DFT results

Within r²SCAN, cubic NaTl2AlF6 (Fm-3m, cubic) is found to have a hole effective mass (harmonic mean over directions) of 1.125 m_0. Within PET-MAD-S 1.6 (machine-learned potential), monoclinic SrCa2In3Bi6 (C2/m, monoclinic) is found to have a polycrystalline shear wave velocity of 1.138 km s⁻¹ and a Debye temperature (elastic) of 122.5 K. Within GGA-PBEsol, orthorhombic CdMg2SeTe2 (C222, orthorhombic) (on the lattice of CdMg2STe2) (remark: without LO-TO splitting) is found to have a top zone-centre optical mode of 307 cm⁻¹. tetragonal PbTiO3 (P4mm) (+0.75% shear strain between [001] and [100]) was studied in r²SCAN (remark: doubtful: two programs disagree under PBEsol), where its static dielectric constant equals 39.8. In the lab, unstrained PbTiO3 (P4mm) shows a static permittivity of 190 (298 K). Within r²SCAN, monoclinic LuFCl2 (C2/c, monoclinic) is found to have a calculated VBM–CBM gap of 5.49 eV. Within PET-OMat-S (machine-learned potential), tetragonal Rh5Au (P4/mmm, tetragonal) is found to have a formation energy from the elements of 0.06 eV atom⁻¹. trigonal Na2TeF6 (P-31m, trigonal) was studied in LDA+U, where its wavenumber of the lowest-lying optical phonon at the Brillouin zone centre (negative if imaginary) equals -54.71 cm⁻¹. Within r²SCAN, trigonal HfTaNbC3 (P3m1, trigonal) is found to have a 300 K lattice-scattering resistivity in the basal plane of 23.96 micro-ohm cm, a phonon resistivity ρph parallel to c at T = 300 K of 26.25 micro-ohm cm, an electron-phonon coupling parameter of 0.659 and an electron MFP at 300 K of 5.026 nm. orthorhombic Cr2FeAl (Pmmm, orthorhombic) was studied in r²SCAN (remark: doubtful: it relaxed to a cell whose proportions differ from the given one's by over 8%), where its density of states within about 0.2 eV of the Fermi energy equals 0.503 states/eV per atom, its average vF equals 3.389 10⁵ m/s, its near-EF spin polarization equals -37.37 % and its largest single-site spin moment (m_max) equals 2.937 Bohr magnetons. Within HSEsol, orthorhombic MgIr3 (Imm2, orthorhombic) (-0.75% biaxial strain in the (001) plane) is found to have a density of states within about 0.2 eV of the Fermi energy of 0.334 states/eV per atom, an average vF of 7.469 10⁵ m/s, an elastic strain energy of 2.892 meV/atom and a ⟨σ∥⟩ (tension positive) of -4.496 GPa. hexagonal Sc3Pt2Sn3 (P-62m, hexagonal) was studied in HSE (remark: doubtful: it includes the strain energy of another functional's geometry), where its formation energy from the elements equals -1.02 eV atom⁻¹. Within MACE-MPA-0 (machine-learned potential), BaMnPF (P4/nmm) (remark: doubtful: it relaxed to a cell whose proportions differ from the given one's by over 8%) is found to have a wavenumber of the lowest-lying optical phonon at the Brillouin zone centre (negative if imaginary) of -74.19 cm⁻¹.